First-principles data

- RhAuCu4 (space group Pmmm, No. 47): PBEsol ΔH_f 0.04 eV per atom
- InGa3P2As2 (space group R3m, No. 160): PET-OMAD-S (machine-learned potential) ΔH_f -0.28 eV per atom
- Hf2VB6 (space group P6/mmm, No. 191): r2SCAN ΔH_f -0.91 eV per atom
- CdSnSTe (space group R3m, No. 160): r2SCAN (remark: doubtful: it includes the strain energy of another functional's geometry) ΔH_f -0.39 eV per atom